Computed values

| compound | space group | functional | remark | highest Γ-point phonon frequency [cm⁻¹] |
|---|---|---|---|---|
| RbSiH2 | C2 | DFT-r2SCAN | without LO-TO splitting | 1939 |
| ZrInZn2 | I-4m2 | HISS | without LO-TO splitting | 191 |